{"formula": "tetragonal ZrSiO₄", "sg": "I4₁/amd", "case": "Ruᵢ", "xc": "DD-RSH-CAM", "d_min(Ru–O), q = +5 [angstrom]": 1.77, "d_min(Ru–O), q = +4 [angstrom]": 1.92, "d_min(Ru–O), q = +3 [angstrom]": 1.98, "d_min(Ru–O), q = +2 [angstrom]": 2.03, "d_min(Ru–O), q = +1 [angstrom]": 2.03, "d_min(Ru–O), q = 0 [angstrom]": 2.01}